r²SCAN+rVV10 run on Sr3GeO (Pnma) finished: density = 4.59 g/cm³, energy above competing phases = -22 meV/atom, cohesive energy = 4.19 eV/atom
r²SCAN run on C2Cl4Li3Lu3 (P-3m1) finished: formation energy = -1.60 eV/atom